First-principles data

PET-OMat-S (machine-learned potential) run on cubic SrTaO₃, Sr_Ta× center, 40-atom simulation cell, with respect to the elemental phases finished: formation enthalpy = 1.13 eV
DFT (PBEsol) run on CoNiSi₄ in P1̄, Siᵢ× center, 36-atom simulation cell, with respect to the elemental phases finished: formation enthalpy = 3.77 eV
DFT (PBE) run on InAl2N3 in P63mc, neutral Al vacancy (site 1 of 2), 36-atom cell, from the pure elements (remark: doubtful: it includes the strain energy of another functional's geometry) finished: formation enthalpy = 8.32 eV
PET-OMat-S (machine-learned potential) run on CuMnSb in I4̄m2, Cu_Sb× center, 24-atom simulation cell, with respect to the elemental phases (remark: doubtful) finished: formation enthalpy = 0.90 eV
DFT (PBE) run on In3GaPAs3 in R3m, neutral As-on-P antisite, 32-atom cell, from the pure elements finished: formation enthalpy = -0.15 eV
MACE-MPA-0 (machine-learned potential) run on Al3GaO6 in R-3, neutral Ga vacancy, 40-atom cell, from the pure elements finished: formation enthalpy = 8.72 eV
PET-OMat-S (machine-learned potential) run on LiMnAs in P4/nmm, Vac_Li× center, 24-atom simulation cell, with respect to the elemental phases finished: formation enthalpy = 0.81 eV
SevenNet-0 (machine-learned potential) run on ZnIn₆GeN₈ in P3m1, Vac_N× center (site 4 of 4), 32-atom simulation cell, with respect to the elemental phases finished: formation enthalpy = 1.41 eV
DFT (LDA) run on BiSbSe₂Te, Vac_Se× center (next to 1 Bi and 2 Sb) in a sheet, 20-atom simulation cell, with respect to the elemental phases finished: formation enthalpy = 1.31 eV
DFT (PBEsol) run on lanthanum sesquioxide in P6/mmm, Vac_O× center, +2% biaxial (0001) strain, 30-atom supercell, La-rich conditions finished: formation enthalpy = 0.40 eV
DFT (PBEsol) run on In₄Al₂As₅Sb in Cm, In_Al× center (next to 4 As), 36-atom simulation cell, with respect to the elemental phases finished: formation enthalpy = 0.41 eV
r2SCAN+rVV10 run on rhombohedral bismuth iron oxide, Vac_Bi× center, 40-atom simulation cell, with respect to the elemental phases (remark: doubtful: it includes the strain energy of another functional's geometry) finished: formation enthalpy = 4.65 eV
PBE+D3(BJ) run on HfSSe in P2/m, Hfᵢ× center, 24-atom simulation cell, with respect to the elemental phases finished: formation enthalpy = -0.97 eV
DFT (PBE) run on RbF in P63/mmc, neutral F vacancy, 32-atom cell, F-rich finished: formation enthalpy = 5.80 eV
PBE+D3(BJ) run on TaMoS₄ in P6̄m2, Ta_Mo× center, 24-atom simulation cell, with respect to the elemental phases finished: formation enthalpy = -0.54 eV
DFT (PBE) run on D019 WCo3 in P63/mmc, neutral Co-on-W antisite, 24-atom cell, Co-rich finished: formation enthalpy = 0.74 eV
DFT (PBEsol) run on ordered AlP₀.₂₅As₀.₇₅ in Pmm2, P_As× center (site 1 of 2), 32-atom simulation cell, with respect to the elemental phases finished: formation enthalpy = -0.28 eV
PBE+D3 run on 2H-gallium monosulfide, Ga_S× center, S-rich case, periodic cell with 32 atoms (remark: doubtful: it includes the strain energy of another functional's geometry) finished: formation enthalpy = 5.00 eV
PBE+D3(BJ) run on ZrSnSe₄ in P3̄m1, Sn_Zr× center, 24-atom simulation cell, with respect to the elemental phases finished: formation enthalpy = 3.40 eV
RPBE run on Fe₂Co in R32, Fe_Co× center, Fe-rich case, periodic cell with 24 atoms (remark: doubtful: it includes the strain energy of another functional's geometry) finished: formation enthalpy = 0.84 eV
MACE-MPA-0 (machine-learned potential) run on Hf₂TiSiO₈ in Cmm2, Vac_O× center (site 3 of 4), 24-atom simulation cell, with respect to the elemental phases finished: formation enthalpy = 4.95 eV
MACE-MPA-0 (machine-learned potential) run on Hf4TaC5 in I4/m, neutral C vacancy (next to 4 Hf and 2 Ta), 30-atom cell, from the pure elements finished: formation enthalpy = 1.26 eV
DFT (PBEsol) run on Li2AgCl3 in Immm, neutral Ag interstitial, 30-atom cell, from the pure elements finished: formation enthalpy = 3.05 eV
DFT (PBE) run on ordered Ge₀.₁₂₅Sn₀.₈₇₅ in P4̄3m, Geᵢ× center, Sn-rich case, periodic cell with 32 atoms (remark: doubtful) finished: formation enthalpy = 1.56 eV